DFT results

Calculations on the band of the Si-O stretch of OH bonded to Si (mixed with the motion of the slab's own bonds; one mode per cell) at the reacting site after the step O-Hf(C5H5)(NMe2)2* → O-HfH(C5H5)(NMe2)* + MeN=CH2 (earlier: HfCp(NMe2)3 binds at O-H and loses NMe2 as HNMe2) on α-cristobalite SiO2(101) with 4.9 single silanols per nm² (1.6 nm² cell) with rev-vdW-DF2 (remark: not checked against measurements; the product may have lower forms) yield a per-cell infrared absorption intensity for light polarized normal to the surface of 39 km/mol.

With LAK on r²SCAN geometries, we obtain for an In atom (bonded to 4 O; 3.74 Å from the defect) at an O vacancy (charge +2; the missing O was bonded to 2 In and 2 Zn; nearest metals Zn at 1.9 Å, In at 2.2 Å, In at 2.3 Å, Zn at 2.6 Å and Ga at 3.2 Å) in amorphous indium gallium zinc oxide with an atomic ratio of In:Ga:Zn = 5:1:6 (remark: such values missed their lab check, which had only other elements; a learned potential made the glass) an indium-115 quadrupolar coupling C_Q of 190 MHz.

With DFT (r2SCAN), we obtain for an In atom (with a share of the trapped electrons; neighbours O at 2.10, 2.24 and 2.30 Å; nearest metal In at 2.99 Å; 3.11 Å from the defect) at interstitial H (charge -1; as a hydroxyl; nearest metals Zn at 2.4 Å, Ga at 2.4 Å, Zn at 2.7 Å, In at 3.1 Å and In at 3.3 Å) in amorphous InGaZnO4 (remark: a learned potential made the glass; metals trap two of the electrons, and in HSE06 such forms are almost never as stable as charge +1; includes a lasting rearrangement of the glass) a s-electron gain inside the atomic sphere vs. the same atom with no defect of 0.21.

Calculations on interstitial Hf in HfSi in Pnma (having pushed one Si off its site) with RPBE + defect scattering theory (remark: not checked against measurements; only the initial slope, as a whole at.% may add far less; less reliable, as a host atom has left its site; spin-orbit coupling would change it) yield an orientationally averaged specific residual resistivity (dilute limit) of 125 μΩ cm per at.%.

Calculations on the splitting of surface-bound MoNBr2 into surface-bound MoNBr and one bromine adatom on the (001) face of beta-Mo2N terminated by molybdenum and nitrogen with RPBE//rev-vdW-DF2 (remark: this method puts whole depositions too far uphill) yield a surface reaction energy ΔE, each adsorbate in its own cell of -0.32 eV.

Calculations on a surface O atom (bonded to 3 Ga; 1.7 Å below the surface's top heavy atom; one of 8 alike) of bare (010) face of beta-Ga2O3 with r²SCAN+rVV10 (remark: the surface is metastable, as it has a lower form) yield a d_min(O–Ga) of 1.85 Å and a length of the longest oxygen–gallium bond of 1.98 Å.

With transition-state theory on r²SCAN+rVV10, we obtain for the reaction O-H* + Ru(PhEt)(Et-chd) → O-Ru(PhEt)(Et-chd·H)* (Ru(PhEt)(Et-chd) = (1-ethyl-1,4-cyclohexadiene)(ethylbenzene)ruthenium) on amorphous Ta2O5 with 4.7×10¹⁴ OH/cm² (lateral cell area 1.27 nm², under 10 Pa of gas) (remark: this method missed its lab check on sticking probabilities; a lower path may exist; a structure isn't fully relaxed; one patch of a glass that a learned potential made; the path runs on past a lower product; the slab has a lower form; with estimated vibrations) a log10 of the reverse rate constant in s⁻¹ at 250 °C of 11.5.

With DFT (PBEsol), we obtain for the band of the bend of OH bonded to two Al and Hf (the 3rd highest in wavenumber of 3 such; 2 modes per cell) at the reacting site after the step O-H* + Hf(OMe)4 → O-Hf(OMe)3* + MeOH on hydroxylated α-Al2O3(0001) slab bearing 15.3 bridging OH per square nanometer of surface (lateral cell size 1.4 nm²) (remark: such values missed their lab check in r2SCAN+rVV10; the product may have lower forms; less sure, as it couples to atoms that were held) a harmonic band position averaged over modes with intensities as weights of 806 cm-1.

With harmonic transition-state theory on optB88-vdW//rev-vdW-DF2, we obtain for the reaction CHCCCHCHC* → CCHCHC* + CHC* on Rh(211) (remark: the same calculation in rev-vdW-DF2 missed its lab check on barriers) a log10 k_fwd (s⁻¹) at 200 °C of 1.3, a log10 k_fwd (s⁻¹) at 300 °C of 3.4, a log10 k_fwd (s⁻¹) at 400 °C of 4.9 and a log10 of the site-normalized backward rate constant in s⁻¹ at unit coverages, 300 °C of -1.7.

Calculations on an O vacancy near the interface in HfO2/SiO2/Si(001) (in amorphous HfO2, 1.6 Å from the first SiO2/HfO2 interface (interface 2), site coordinated by 3 Hf) with DFT (r2SCAN) (remark: one site in one model; one charge is only metastable; the glass itself may hold the carrier; the defect moves or rebonds away from this site; a lower structure may be missing; the same calculation in HSE06 missed its lab check) yield an Et − Ev (+2/+1), Si of 1.27 eV and an Et − Ev (+2/0), Si of 1.17 eV.

Calculations on dissociative ionization of gaseous Au(CO) by electron impact yielding Au⁺ + CO + 2 e⁻ with r²SCAN-D4//ωB97X-D3(BJ) (remark: not checked against measurements) yield a reaction threshold energy from thermochemistry at 0 K of 10.69 eV.

Calculations on the gas-phase reaction SiCl3I → SiCl3 + I with r²SCAN+rVV10//PBE0-D3(BJ) yield a ΔH_rxn at 298 K of 285.8 kJ/mol.

With hybrid DFT (HSE06), we obtain for aluminum on the zirconium site in hafnium zirconium oxide (HfZrO4) in Pc, No. 7 (polar orthorhombic phase, Hf and Zr in alternate (001) planes, charge 0, spin 1/2, about C1 symmetry, nucleus: O with 1 Al at 1.97 Å, 1 Hf at 2.35 Å and 1 Zr at 2.47 Å, with the most spin) (remark: a lower, rearranged state exists) an integrated p spin density inside the atomic PAW sphere of 0.670 electrons.

With PBE0-D3(BJ)/SMD//B3LYP-D4 with no outer waters and a literature proton hydration energy, we obtain for the aqueous ligand substitution [SnCl2(OH)2(H2O)2] + H⁺ + Cl⁻ → [SnCl3(OH)(H2O)2] + H2O (remark: not checked against measurements, and ωB97M-V/SMD's mean absolute error on binding constants is 8.1 log units) a decimal logarithm of the equilibrium constant K at 25 °C of 11.5.

Calculations on interstitial C paired with Rh substituting for Cu in Cu in Fm-3m, No. 225 (cell with 108 lattice sites, defect–defect distance 1.87 Å, 4 bridging host atoms, C 5-fold coordinated to Cu) with DFT (r2SCAN) yield a shortest C-Cu interatomic distance of 1.90 Å.

Calculations on an interstitial nickel atom in 4H-SiC in P63mc, No. 186 (overall spin moment 1 μB when the defect charge is +1, 0 μB when it is 0) with DFT (r2SCAN) (remark: such values missed their lab check) yield a Franck–Condon energy EFC in final charge state +1, from the ground-state geometry of initial charge state 0 of 0.26 eV, a S (q = +1, from the q = 0 geometry) of 5.8, a ħΩ (charge +1, +1/0 configuration coordinate) of 34 meV, a Franck–Condon energy EFC in final charge state 0, from the ground-state geometry of initial charge state +1 of 0.37 eV, a S (q = 0, from the q = +1 geometry) of 7.4 and a ħΩ (charge 0, +1/0 configuration coordinate) of 42 meV.